{"formula": "Ga2BAs3(100) surface", "sg": "Imm2, orthorhombic", "case": "t_film = 3.8 Å", "xc": "DFT (PBE)", "nearest-neighbor distance averaged over all atoms [Å]": 2.167, "vertical distance between the film's topmost and bottommost nuclei [Å]": 2.378, "shortest nearest-neighbor distance [Å]": 2.008}
{"formula": "WGeSi(100) surface", "sg": "I4mm, tetragonal", "case": "t_film = 9.8 Å", "xc": "DFT (PBEsol)", "nearest-neighbor distance averaged over all atoms [Å]": 2.591, "vertical distance between the film's topmost and bottommost nuclei [Å]": 8.339, "shortest nearest-neighbor distance [Å]": 2.518}
{"formula": "ordered Sc0.5Ga0.5N(010) surface", "sg": "Pmmn, orthorhombic", "case": "t_film = 4.5 Å", "xc": "DFT (PBE)", "nearest-neighbor distance averaged over all atoms [Å]": 2.143, "vertical distance between the film's topmost and bottommost nuclei [Å]": 2.306, "shortest nearest-neighbor distance [Å]": 2.125}
{"formula": "zinc-blende indium bismuthide(110) surface", "case": "t_film = 11.8 Å", "xc": "DFT (PBEsol)", "nearest-neighbor distance averaged over all atoms [Å]": 2.891, "vertical distance between the film's topmost and bottommost nuclei [Å]": 10.06, "shortest nearest-neighbor distance [Å]": 2.872}